formula & space group & functional & volume [Å³/atom] \\
\hline
manganese iron germanide (Mn2Fe3Ge) & I41/amd & r²SCAN & 12.4 \\